First-principles data

[PBEsol] the (-301) twin boundary in β-Ga2O3 (remark: from thin grains and few k-points, so it can be tenths of an eV off): theoretical band gap E_g = 1.81 eV
[r²SCAN] amorphous oxide with a metal composition of In:Ga:Zn = 1:2:1, O atom (bonded to 2 In and 1 Ga; 3.96 Å from the defect) at interstitial H (charge -1; as H on metal; nearest metals Ga at 1.7 Å, In at 2.1 Å, In at 2.4 Å, Zn at 2.8 Å and In at 3.0 Å) (remark: not checked against measurements; a learned potential made the glass; usually not the lowest form at this charge; includes a lasting rearrangement of the glass; without the cell's charged background, about 0.2 eV higher per unit of positive charge; with the core hole its sign may differ): initial-state ΔBE(O 1s) vs. the O mean in the defect-free film = -0.32 eV, initial-state ΔBE(O 1s) vs. the same atom without the defect = -0.06 eV
[rev-vdW-DF2] substitutional C on the Se site in freestanding GaSe monolayer (remark: such values missed their lab check): transition level ε(0/-) measured from the VBM = 1.24 eV, transition level ε(0/-) measured down from the CBM = 0.63 eV, vacuum-aligned ε(0/-1) = -4.78 eV, transition level ε(-/2-) measured from the VBM = 2.64 eV, transition level ε(-/2-) measured down from the CBM = -0.77 eV, vacuum-aligned ε(-1/-2) = -3.38 eV
[B2GP-PLYP-D3(BJ)//ωB97X-D3(BJ)] gas-phase DEA reaction SnF₃(NH₂) + e⁻ → SnF₂(NH₂) + F⁻ (remark: not checked against measurements): thermochemical threshold E_th(0 K) = 1.25 eV
[B2GP-PLYP-D3(BJ)//ωB97X-D3(BJ)] gas-phase dissociative electron attachment e⁻ + AlMeBr → AlBr⁻ + CH3 (remark: not checked against measurements): thermochemical threshold E_th(0 K) = 1.22 eV
[r2SCAN+rVV10] bare (100)-oriented silicon surface with asymmetric dimers in a primitive (2×2) pattern, C atom (in C4H10AlO; bonded to H, O and 2 C) of reacted AlMe2(OiPr) (split into C4H10AlO (on Si) and CH3 (on Si)), coverage 0.85 per nm² (remark: other products may be lower): r(C-H) = 1.10 angstrom, r(C-O) = 1.48 angstrom, bond distance R(C–C) = 1.51 angstrom, height z (z = 0 at the top heavy atom of the adsorbate-free surface) = 2.3 angstrom
[transition-state theory on r2SCAN+rVV10] one Cu adatom on Cu(100) with substitutional Pb at x = 0.25 in the first atomic layer (remark: not checked against measurements; the adatom is metastable, as it's lower once it enters or rearranges the surface; the added element's arrangement is assumed): site-to-site jump frequency per path along the easiest direction at 25 °C = 71000 s⁻¹, site-to-site jump frequency per path along the easiest direction at 100 °C = 2.5e+06 s⁻¹, site-to-site jump frequency per path along the easiest direction at 250 °C = 1.5e+08 s⁻¹, site-to-site jump frequency per path along the easiest direction at 400 °C = 1.4e+09 s⁻¹
[r2SCAN+rVV10] β-Si₃N₄(0001) (6.0 NH₂/nm², 6.0 NH/nm²), surface N atom (bonded to H and Si, and to Si of the adsorbate; accepting an H bond from N, donating an H bond to N; level with the adsorbate-free surface's top heavy atom) beside the adsorbed product of the step N-H* + SiPh(OMe)3 → N-SiPh(OMe)2* + MeOH, coverage 0.67 per nm² (remark: the product may have lower forms): r(N-H) = 1.03 angstrom, r(N-Si) = 1.73 angstrom, N–Si bond length to the adsorbate = 1.70 angstrom, H···acceptor distance of the hydrogen bond accepted from N = 2.39 angstrom, H···N distance of the donated hydrogen bond = 1.94 angstrom
[rev-vdW-DF2] HN(CH₃)₂ on the Al-terminated (110) surface of Al₃Ti: vibrational zero-point energy change accompanying adsorption = 0.07 eV, net adsorbate charge (Bader partitioning of the electron density) = -0.10 e, work function change upon adsorption at one adsorbate per 1.4 nm² = -0.76 eV, largest harmonic frequency of the adsorbed species = 3293 cm^-1
[r²SCAN] 4H-silicon carbide, Sb replacing C (SbC), on the 2b site with 4 Si neighbours at a mean 1.88 Å: no. of unpaired e⁻ (charge +1) = 0.0, no. of unpaired e⁻ (charge 0) = 1, local magnetic moment on the Sb atom in charge state 0, within its PAW sphere = 0.01 μ_B
[harmonic transition-state theory on RPBE//rev-vdW-DF2] C₂H₅* fragmentation step giving CH₃* + CH₂* on an Mo(321) slab: log10 of the forward rate constant in s⁻¹ at 200 °C = -1.4, log10 of the forward rate constant in s⁻¹ at 300 °C = 1.2, log10 of the forward rate constant in s⁻¹ at 400 °C = 3.0, log10 of the backward rate constant in site⁻¹ s⁻¹ at 300 °C and unit coverages = -2.0
[r2SCAN+rVV10] vacuum-separated Hf₀.₅Zr₀.₅O₂ (100) slab containing 4 cation planes and constructed from the non-centrosymmetric orthorhombic structure (space group Pca2_1), polar axis c, Hf and Zr in alternate planes, with 2 H2O taken up on each face per 26 Å² cell (remark: not checked against measurements; sensitive to the arrangement of H): difference in vacuum energy level, positively poled face minus negatively poled face = -0.31 eV, ΔIP vs. bare film (bulk VBM reference, mean of both surfaces) = -1.58 eV
[rev-vdW-DF2] (101̄1)-oriented, silicon-terminated hexagonal MoSi₂ with an atomic carbon overlayer, 1.07 nm² cell (remark: the surface itself rearranges): Φ at 10.3 adsorbates per nm² = 4.50 eV, q_Bader per adsorbate (average, 10.3 nm⁻²) = -2.20 e, Φ at 11.2 adsorbates per nm² = 4.50 eV, q_Bader per adsorbate (average, 11.2 nm⁻²) = -2.23 e
[RPBE] Ni grain boundary diffusion along the Σ9 (221)[11̄0] symmetric tilt boundary in fcc Ag (remark: the same calculation in r2SCAN missed its lab check; may depend on the cell's width): activation energy difference relative to bulk diffusion, along the easiest direction = -0.82 eV, segregation-corrected activation energy difference, Q_gb + E_seg − Q_bulk (easiest direction) = -0.85 eV
[ωB97M-V//ωB97X-D3(BJ)] gas-phase dissociation TeH(OSiMe3)⁻ → Te(OSiMe3)⁻ + H (remark: not checked against measurements): dissociation energy at 0 K = 1.62 eV
[PBEsol + harmonic transition-state theory on rescaled r2SCAN geometries and vibrations] ruthenium (Ru) (No. 194), interstitial O diffusion, in the fastest direction, along [001] (remark: the same calculation in r2SCAN missed its lab check on diffusivities; reaching this path from the most stable site may cost more): base-10 logarithm of the diffusivity D (m²/s) at 100 °C = -20.9, base-10 logarithm of the diffusivity D (m²/s) at 400 °C = -14.5, base-10 logarithm of the diffusivity D (m²/s) at 800 °C = -11.5, diffusion E_a (local Arrhenius slope, 400 °C) = 1.07 eV, base-10 logarithm of the Arrhenius prefactor for diffusion in m²/s at 400 °C = -6.5